DFT results

With DFT-HSE06, we obtain for the Mg–Si complex (Mg_Hf–Si_Hf) in m-hafnium oxide (charge -1, spin 1/2, about C1 symmetry, nucleus: Hf with 7 O at 2.03 to 2.33 Å, 3.51 Å from the atom with the most spin) (remark: this charge is never the stable one) a site spin magnetisation (Voronoi-cell integration) of -0.001 electrons and an integrated d spin density inside the atomic PAW sphere of -0.001 electrons.
With DFT-HSE06, we obtain for the Ga–Cr complex (Ga_Si–Cr_i) in diamond cubic silicon (charge +1, spin 2, about Cs symmetry, nucleus: Si with 3 Si at 2.34 to 2.39 Å, 1 Ga at 2.45 Å and 1 Cr at 2.76 Å, 2.76 Å from the atom with the most spin) a site spin magnetisation (Voronoi-cell integration) of 0.054 electrons, a s-orbital spin population in the atom's PAW sphere of 0.002 electrons, a p-projected spin magnetization within the atom's PAW sphere of 0.012 electrons and an integrated d spin density inside the atomic PAW sphere of 0.003 electrons.